Calculated properties

compound & symmetry & case & method & remark & result & observed \\
\hline
Cd5HgZn2Te8 & P3m1 & - & PET-OMAD-S (machine-learned potential) & - & volume 33 Å3/atom & - \\
MgLaCu2 & P63/mmc & - & r2SCAN & - & lattice parameter a 4.538 Å; c-axis lattice parameter 9.385 Å; density 5.760 g/cm^3; average nearest-neighbour interatomic distance 2.730 Å & a = 4.67, c = 8.873 Å (ZrPt2Al type) \\
LaAuS2O & P21 & - & r2SCAN & - & average electron effective mass 1.49 m_0 & - \\
Pd4S3O & I-42m & - & r2SCAN & - & theoretical energy band gap 0.0 eV & - \\
TiTaCSe2 & P3m1 & - & r2SCAN+D3(BJ) & without LO-TO splitting & highest phonon wavenumber at q = 0 (without LO–TO splitting) 573 cm-1 & - \\
Ga3AlN4 & R-3m & - & LDA & - & volume 9 Å3/atom & - \\
InGa5ScP7 & R3m & - & GW (G0W0@r2SCAN) & - & theoretical minimum direct band gap 2.168 eV & - \\
AgCuSb & P4/nmm & - & r2SCAN & - & electronic density of states near the Fermi level (within about 0.4 eV) 0.300 states/eV per atom & - \\
In2GaAlP3As & Cm & - & OFR2 & - & volume 23 Å3/atom & - \\
Zn2SnSiN4 & I-4 & -1% isotropic strain within the (001) plane & r2SCAN & - & lattice parameter a 4.543 Å; c-axis lattice parameter 9.036 Å; density 5.941 g/cm^3; average nearest-neighbour interatomic distance 1.862 Å; minimum first-shell distance around Si 1.753 Å; maximum first-shell Si–neighbour separation r_max 1.753 Å & - \\
CsLi2F3 & Immm & - & PBEsol & - & volume 13 Å3/atom & - \\
Mg7In & Fm-3m & - & PBEsol & - & bulk modulus 39 GPa & - \\
NbGeSe & P4/nmm & - & HSE06+D3(BJ) & doubtful: the cells may differ in a second way, such as a distortion that only some of them made, so their differences needn't come from the stated change & volume 17 Å3/atom & - \\
BaCdSe2O6 & R-3 & - & r2SCANh+SOC & - & theoretical minimum direct band gap 5.539 eV & - \\
Li3Y2ScS3Te3 & P31m & - & PBEsol & - & directional harmonic mean hole mass ⟨1/m_h*⟩⁻¹ 0.340 m_0; Voigt–Reuss–Hill shear modulus 14.93 GPa; Hill-averaged Young's modulus 40.08 GPa; highest Γ-point phonon frequency of the simulation cell 383.1 cm-1; formation energy referenced to the P3m1 phases of LiYSTe and LiScSTe 4.727 meV atom⁻¹; ν_VRH 0.342 & - \\
L12 VIr3 & - & at p = 6 GPa & PBEsol & without LO-TO splitting & highest phonon wavenumber at q = 0 (without LO–TO splitting) 193 cm-1 & - \\
WTi5C4Si2 & P3m1 & - & PBEsol & - & formation enthalpy -0.8 eV atom⁻¹ & - \\
Mg3Zn2S3Se2 & R3m & - & PET-OMat-S (machine-learned potential) & without LO-TO splitting & highest phonon wavenumber at q = 0 (without LO–TO splitting) 371 cm-1 & - \\
Ca6MgCd3Ga2 & I4mm & - & PBEsol & - & bulk modulus 36 GPa & - \\
SbGa3Se4TeS & Cm & - & r2SCAN & doubtful: the cell and its end members may not have kept one structure & formation energy referenced to the Cm phases of SbGa3Se4Te2 and SbGa3Se4S2 22.14 meV atom⁻¹ & - \\
Rb2CrCl4 & I4/mmm & - & PET-OMat-S (machine-learned potential) & - & formation enthalpy -1.7 eV atom⁻¹ & - \\
Y2RuAl & P4/mmm & - & HSE06 & without LO-TO splitting & highest phonon wavenumber at q = 0 (without LO–TO splitting) 239 cm-1 & - \\
PbSiGe6 & I-4 & +2% isotropic strain within the (001) plane & TASK & - & electronic density of states near the Fermi level (within about 0.2 eV) 0.004 states/eV per atom & - \\
MgScIrPb & F-43m & - & LDA & - & volume 18 Å3/atom & - \\